{"formula": "a free-standing (10-10) film of 10 cation layers cut from α (corundum, R-3c) Ga2O3", "case": "indexed on a 5.0 × 5.0 × 13.4 Å cell, with 3 H2O taken up on each face per 67 Å² cell", "xc": "PBEsol on r2SCAN+rVV10 geometries", "remark": "not checked against measurements", "energy relative to the bulk β (C2/m) phase and free H2O at 0 K [meV per cation]": 111.6, "energy of the crystal that it was cut from relative to the bulk β (C2/m) phase [meV per cation]": 24.7}